When rhombohedral Sr$_{12}$As$_{6}$N [R$\bar{3}$] is calculated with r2SCAN+rVV10, the states at the Fermi level per eV per atom of its element (Sr 4d) is 0.048, the states at the Fermi level per eV per atom of its element (As 4s) is 0.004, the states at the Fermi level per eV per atom of its element (As 4p) is 0.026 and the states at the Fermi level per eV per atom of its element (N 2p) is 0.031. When rhombohedral CaEuPBr [R3m] is calculated with r2SCAN+rVV10, the states at the Fermi level per eV per atom of its element (Ca 3d) is 0.010, the states at the Fermi level per eV per atom of its element (Eu 5d) is 0.012, the states at the Fermi level per eV per atom of its element (Eu 4f) is 0.76, the states at the Fermi level per eV per atom of its element (P 3p) is 0.013 and the states at the Fermi level per eV per atom of its element (Br 4p) is 0.003. We ran r2SCAN+rVV10 on tetragonal BaSrIr$_{2}$Si$_{2}$ [P4mm] and found that its states at the Fermi level per eV per atom of its element (Ba 5d) is 0.76, its states at the Fermi level per eV per atom of its element (Sr 4d) is 0.60, its states at the Fermi level per eV per atom of its element (Ir 5d) is 0.24 and its states at the Fermi level per eV per atom of its element (Si 3p) is 0.22. We ran r2SCAN on hexagonal Na$_{2}$CdSn [P6$_{3}$/mmc] and found that its states at the Fermi level per eV per atom of its element (Cd 4d) is 0.004, its states at the Fermi level per eV per atom of its element (Sn 5s) is 0.00 and its states at the Fermi level per eV per atom of its element (Sn 5p) is 0.16.